Simulation summary

When the polar o-phase of Hf0.5Zr0.5O2 (Pca2₁) ((111) film at -2% biaxial strain, one quasi-random Hf16Zr16O64 cell, uniform polarization reversal with the polar and spacer layers swapping roles) is calculated with r2SCAN (remark: not checked against measurements), the polarization reversal barrier is 45.3 meV per formula unit and the half of the polarisation reversal 2P_s along the c-axis is 55.8 μC/cm².
When gallium-doped wurtzite Al0.67Sc0.33N (8.33% of cation sites) ((0001) film at -2% biaxial strain, one quasi-random Al28Sc16Ga4N48 cell, lowest unconstrained path found for polarization reversal in 48 formula units) is calculated with PBEsol (remark: not checked against measurements), the polarization reversal barrier is 73.5 meV per formula unit.
When charge-compensated La/Al co-doped polar orthorhombic Hf0.5Zr0.5O2 (Pca2_1) with La on 6.25% and Al on 6.25% of cation sites and vacancies on 3.12% of O sites (stress-free, one quasi-random Hf14Zr14La2Al2O62 cell, uniform polarization reversal with the polar and spacer layers swapping roles) is calculated with r2SCAN (remark: not checked against measurements; the polar phase is strongly distorted; includes an atom's hop to another site), the polarization reversal barrier is 12.7 meV per formula unit, the relative energy of the reversed state (initial state = 0, dopants not redistributed) is 3.6 meV per formula unit and the half of the polarisation reversal 2P_s along the c-axis is 38.1 μC/cm².
When charge-compensated Y/Ce co-doped polar orthorhombic HfO2 (Pca2_1) with Y on 12.5% and Ce on 6.25% of cation sites and vacancies on 3.12% of O sites (stress-free, one quasi-random Hf26Y4Ce2O62 cell, lowest unconstrained path found for polarization reversal in 32 formula units) is calculated with r2SCAN (remark: not checked against measurements; the polar phase is strongly distorted), the polarization reversal barrier is 69.0 meV per formula unit.
When polar orthorhombic (Pca21) ZrO2 with Al on 6.25% of the cation sites and compensating vacancies on 1.56% of the O sites ((111) film at -1% biaxial strain, one quasi-random Zr30Al2O63 cell, uniform polarization reversal with oxygen crossing the cation planes, through Pbcm) is calculated with HSE06 on r2SCAN+rVV10 geometries (remark: not checked against measurements; the polar phase is strongly distorted), the polarization reversal barrier is 152.9 meV per formula unit.
When erbium-doped wurtzite GaN (4.17% of cation sites) (stress-free, one quasi-random Ga46Er2N48 cell, lowest unconstrained path found for polarization reversal in 48 formula units) is calculated with PBEsol (remark: not checked against measurements), the polarization reversal barrier is 106.1 meV per formula unit.
When wurtzite AlN with Sc on 16.7% of the cation sites ((0001) film at -2% biaxial strain, one quasi-random Al40Sc8N48 cell, lowest unconstrained path found for polarization reversal in 48 formula units) is calculated with r2SCAN+rVV10 (remark: not checked against measurements), the polarization reversal barrier is 87.0 meV per formula unit.
When wurtzite GaN with Sc on 50% of the cation sites, with the dopants filling adjacent basal planes in turn (stress-free, Ga24Sc24N48 cell, uniform polarization reversal through the layered hexagonal structure) is calculated with LDA (remark: not checked against measurements), the polarization reversal barrier is 82.5 meV per formula unit and the relative energy of the reversed state (initial state = 0, dopants not redistributed) is 0.0 meV per formula unit.
When polar orthorhombic (Pca21) Hf0.5Zr0.5O2 with Ge on 6.25% of the cation sites ((111) film at -1% biaxial strain, one quasi-random Hf15Zr15Ge2O64 cell, uniform polarization reversal with the polar and spacer layers swapping roles) is calculated with r2SCAN+rVV10 (remark: not checked against measurements), the polarization reversal barrier is 30.0 meV per formula unit, the relative energy of the reversed state (initial state = 0, dopants not redistributed) is -0.1 meV per formula unit, the half of the polarisation reversal 2P_s along the c-axis is 46.7 μC/cm² and the P_s along the film normal is 27.6 μC/cm².
We ran r2SCAN on polar orthorhombic (Pca21) Hf0.5Zr0.5O2 with Pb on 9.38% of the cation sites and compensating vacancies on 4.69% of the O sites (stress-free, one quasi-random Zr15Hf14Pb3O61 cell, uniform polarization reversal with oxygen crossing the cation planes, through Pbcm) (remark: not checked against measurements) and found that its polarization reversal barrier is 127.8 meV per formula unit, its relative energy of the reversed state (initial state = 0, dopants not redistributed) is 2.6 meV per formula unit and its half of the polarisation reversal 2P_s along the c-axis is 63.8 μC/cm².
We ran r2SCAN+rVV10 on La,Ta-codoped polar orthorhombic Hf0.5Zr0.5O2 (Pca2₁) with 6.25% La and 6.25% Ta on the cation sites (stress-free, one quasi-random Hf14Zr14La2Ta2O64 cell, uniform polarization reversal with the polar and spacer layers swapping roles) (remark: not checked against measurements; another path to the same state is lower) and found that its polarization reversal barrier is 71.6 meV per formula unit.
When scandium-doped wurtzite AlN (37.5% of cation sites) (stress-free, one quasi-random Al30Sc18N48 cell, uniform polarization reversal through the layered hexagonal structure) is calculated with HSE06 on r2SCAN+rVV10 geometries (remark: not checked against measurements; probably an upper bound), the polarization reversal barrier is 62.3 meV per formula unit.
When scandium-doped wurtzite GaN (25% of cation sites) ((0001) film at -2% biaxial strain, one quasi-random Ga36Sc12N48 cell, lowest unconstrained path found for polarization reversal in 48 formula units) is calculated with r2SCAN+rVV10 (remark: not checked against measurements), the polarization reversal barrier is 103.4 meV per formula unit.
We ran LDA on polar orthorhombic (Pca21) HfO2 with Al on 6.25% of the cation sites and compensating vacancies on 1.56% of the O sites ((001) film at 0% biaxial strain, one quasi-random Hf30Al2O63 cell, uniform polarization reversal through the tetragonal structure) (remark: not checked against measurements; the tetragonal structure is distorted) and found that its polarization reversal barrier is 60.8 meV per formula unit, its relative energy of the reversed state (initial state = 0, dopants not redistributed) is 38.0 meV per formula unit and its half of the polarisation reversal 2P_s along the c-axis is 48.7 μC/cm².
When polar orthorhombic (Pca21) ZrO2 with Pb on 9.38% of the cation sites and compensating vacancies on 4.69% of the O sites (stress-free, one quasi-random Zr29Pb3O61 cell, uniform polarization reversal with oxygen crossing the cation planes, through Pbcm) is calculated with PBEsol (remark: not checked against measurements), the polarization reversal barrier is 107.8 meV per formula unit, the relative energy of the reversed state (initial state = 0, dopants not redistributed) is 0.8 meV per formula unit and the half of the polarisation reversal 2P_s along the c-axis is 61.8 μC/cm².
When wurtzite Al0.75Sc0.25N with Gd on 12.5% of the cation sites (stress-free, one quasi-random Al30Sc12Gd6N48 cell, uniform polarization reversal through the layered hexagonal structure) is calculated with r2SCAN+rVV10 (remark: not checked against measurements), the polarization reversal barrier is 136.0 meV per formula unit and the relative energy of the reversed state (initial state = 0, dopants not redistributed) is 10.4 meV per formula unit.
When gadolinium-doped wurtzite GaN (16.7% of cation sites) ((0001) film at -2% biaxial strain, one quasi-random Ga40Gd8N48 cell, lowest unconstrained path found for polarization reversal in 48 formula units) is calculated with HSE06 on r2SCAN+rVV10 geometries (remark: not checked against measurements), the polarization reversal barrier is 88.4 meV per formula unit.
We ran r2SCAN+rVV10 on boron-doped wurtzite GaN (4.17% of cation sites) ((0001) film at +1% biaxial strain, one quasi-random Ga46B2N48 cell, uniform polarization reversal through the layered hexagonal structure) (remark: not checked against measurements) and found that its polarization reversal barrier is 496.5 meV per formula unit and its relative energy of the reversed state (initial state = 0, dopants not redistributed) is 0.0 meV per formula unit.
We ran PBEsol on cerium-doped HfO2 in the polar Pca2_1 phase, Ce on 6.25% of cation sites ((111) film at -1% biaxial strain, one quasi-random Hf30Ce2O64 cell, lowest unconstrained path found for polarization reversal in 32 formula units) (remark: not checked against measurements) and found that its polarization reversal barrier is 41.3 meV per formula unit.
When Lu,Ta-codoped polar orthorhombic Hf0.5Zr0.5O2 (Pca2₁) with 12.5% Lu and 12.5% Ta on the cation sites (stress-free, one quasi-random Hf12Zr12Lu4Ta4O64 cell, lowest unconstrained path found for polarization reversal in 32 formula units) is calculated with r2SCAN (remark: not checked against measurements), the polarization reversal barrier is 36.8 meV per formula unit.
When the polar o-phase of HfO2 (Pca2₁) ((111) film at 0% biaxial strain, uniform polarization reversal with oxygen crossing the cation planes, through Pbcm) is calculated with PBEsol (remark: not checked against measurements), the polarization reversal barrier is 173.4 meV per formula unit and the half of the polarisation reversal 2P_s along the c-axis is 67.7 μC/cm².
We ran LDA on polar orthorhombic (Pca21) Hf0.5Zr0.5O2 with Y on 6.25% of the cation sites and compensating vacancies on 1.56% of the O sites ((111) film at -2% biaxial strain, one quasi-random Hf15Zr15Y2O63 cell, uniform polarization reversal through the tetragonal structure) (remark: not checked against measurements) and found that its polarization reversal barrier is 38.0 meV per formula unit, its relative energy of the reversed state (initial state = 0, dopants not redistributed) is 18.1 meV per formula unit and its half of the polarisation reversal 2P_s along the c-axis is 53.7 μC/cm².
We ran r2SCAN+rVV10 on polar orthorhombic (Pca21) ZrO2 with Ce on 6.25% of the cation sites ((111) film at +2% biaxial strain, one quasi-random Zr30Ce2O64 cell, uniform polarization reversal with oxygen crossing the cation planes, through Pbcm) (remark: not checked against measurements) and found that its polarization reversal barrier is 146.2 meV per formula unit, its relative energy of the reversed state (initial state = 0, dopants not redistributed) is -5.5 meV per formula unit, its half of the polarisation reversal 2P_s along the c-axis is 72.5 μC/cm² and its P_s along the film normal is 41.3 μC/cm².
We ran HSE06 on r2SCAN+rVV10 geometries on polar orthorhombic (Pca21) Hf0.5Zr0.5O2 with La on 6.25% of the cation sites, Si on 3.12% of the cation sites and compensating vacancies on 1.56% of the O sites (stress-free, one quasi-random Zr15Hf14La2SiO63 cell, lowest unconstrained path found for polarization reversal in 32 formula units) (remark: not checked against measurements) and found that its polarization reversal barrier is 14.6 meV per formula unit.
We ran r2SCAN on polar orthorhombic (Pca21) HfO2 with Ba on 3.12% of the cation sites and compensating vacancies on 1.56% of the O sites ((111) film at +2% biaxial strain, one quasi-random Hf31BaO63 cell, uniform polarization reversal with oxygen crossing the cation planes, through Pbcm) (remark: not checked against measurements) and found that its polarization reversal barrier is 179.5 meV per formula unit, its relative energy of the reversed state (initial state = 0, dopants not redistributed) is 1.4 meV per formula unit and its half of the polarisation reversal 2P_s along the c-axis is 70.9 μC/cm².
We ran HSE06 on r2SCAN+rVV10 geometries on polar orthorhombic (Pca21) HfO2 with Y on 12.5% of the cation sites and compensating vacancies on 3.12% of the O sites (stress-free, one quasi-random Hf28Y4O62 cell, uniform polarization reversal through the tetragonal structure) (remark: not checked against measurements) and found that its polarization reversal barrier is 36.4 meV per formula unit.
We ran r2SCAN+rVV10 on titanium-doped HfO2 in the polar Pca2_1 phase, Ti on 6.25% of cation sites ((001) film at -3% biaxial strain, one quasi-random Hf30Ti2O64 cell, uniform polarization reversal with oxygen crossing the cation planes, through Pbcm) (remark: not checked against measurements) and found that its polarization reversal barrier is 108.6 meV per formula unit, its relative energy of the reversed state (initial state = 0, dopants not redistributed) is 0.1 meV per formula unit and its half of the polarisation reversal 2P_s along the c-axis is 65.3 μC/cm².
We ran r2SCAN on polar orthorhombic (Pca21) HfO2 with Si on 3.12% of the cation sites (stress-free, one quasi-random Hf31SiO64 cell, uniform polarization reversal with the polar and spacer layers swapping roles) (remark: not checked against measurements; another path to the same state is lower) and found that its polarization reversal barrier is 39.9 meV per formula unit.
We ran HSE06 on r2SCAN+rVV10 geometries on polar orthorhombic (Pca21) HfO2 with Si on 6.25% of the cation sites ((001) film at +1% biaxial strain, one quasi-random Hf30Si2O64 cell, uniform polarization reversal through the tetragonal structure) (remark: not checked against measurements; the polar phase is strongly distorted; the tetragonal structure is distorted) and found that its polarization reversal barrier is 25.6 meV per formula unit.
When polar orthorhombic (Pca21) Hf0.5Zr0.5O2 with Co on 6.25% of the cation sites and compensating vacancies on 3.12% of the O sites (stress-free, one quasi-random Hf15Zr15Co2O62 cell, lowest unconstrained path found for polarization reversal in 32 formula units) is calculated with r2SCAN (remark: not checked against measurements), the polarization reversal barrier is 27.0 meV per formula unit.
We ran r2SCAN+rVV10 on Mg-Ta co-doped wurtzite AlN with 33.3% Mg and 16.7% Ta on the cation sites (stress-free, one quasi-random Al24Mg16Ta8N48 cell, uniform polarization reversal through the layered hexagonal structure) (remark: not checked against measurements) and found that its polarization reversal barrier is 18.9 meV per formula unit, its relative energy of the reversed state (initial state = 0, dopants not redistributed) is -15.4 meV per formula unit and its half of the polarisation reversal 2P_s along the c-axis is 110.8 μC/cm².
We ran HSE06 on r2SCAN+rVV10 geometries on Zn-Zr co-doped wurtzite AlN with 8.33% Zn and 8.33% Zr on the cation sites (stress-free, one quasi-random Al40Zn4Zr4N48 cell, lowest unconstrained path found for polarization reversal in 48 formula units) (remark: not checked against measurements) and found that its polarization reversal barrier is 82.4 meV per formula unit.